{"formula": "TaN (tantalum nitride)", "sg": "P-6m2, no. 187", "case": "vacancy-mediated migration of copper, substitutional on the N site, paired with V_N", "xc": "RPBE on r²SCAN geometries", "remark": "not checked against measurements; activation energies built on it missed their lab check", "migration barrier (within the (001) plane) [eV]": 2.95, "upper bound on the migration barrier (in all three dimensions) [eV]": 5.13, "top of the highest hop in which the guest moves (above the lowest guest-vacancy pair) [eV]": 0.64}